crystal	symmetry	method	remark	energy of mixing from RbCuTiN2 and RbCuTiP2 in the P-4m2 structure [meV/atom]
Rb2Cu2Ti2PN3	Fmm2	DFT (PBEsol)	doubtful: the cell and its end members may not have kept one structure	-12.82